Simulation summary

- monoclinic Na$_{5}$TeO$_{6}$ (space group C2/m, monoclinic): DFT (r2SCAN) Te 5s PDOS per atom integrated over occupied states 0.7, mean energy of the filled tellurium 5s states measured from the Fermi level -8.54 eV, Te 5p PDOS per atom integrated over occupied states 1.2, mean energy of the filled tellurium 5p states measured from the Fermi level -4.54 eV, O 2p PDOS per atom integrated over occupied states 5.1, mean energy of the filled oxygen 2p states measured from the Fermi level -1.72 eV